Simulation summary

the ThOTe(001)/WSe2(0001) interface was studied in r²SCAN+rVV10 with HSE06 band edges, where its band offset VBM(ThOTe) − VBM(WSe2) equals -0.348 eV and its band offset CBM(ThOTe) − CBM(WSe2) equals -1.22 eV.
Within r²SCAN+rVV10 with HSE06 band edges, the SrHCl(001)/Ge(110) interface, lattice match 4 is found to have a band offset VBM(SrHCl) − VBM(Ge) of -2.48 eV and a band offset CBM(SrHCl) − CBM(Ge) of 1.89 eV.
Within r²SCAN+rVV10 with HSE06 band edges, Fd-3m Ge(110) on I4/mmm Ba2SnO4(001), fit 2 is found to have a band offset VBM(Ge) − VBM(Ba2SnO4) of 3.31 eV and a band offset CBM(Ge) − CBM(Ba2SnO4) of -0.441 eV.
Within r²SCAN+rVV10 with HSE06 band edges, the AcOBr(001)/InP(100) interface is found to have a band offset VBM(AcOBr) − VBM(InP) of -2.43 eV and a band offset CBM(AcOBr) − CBM(InP) of 1.37 eV.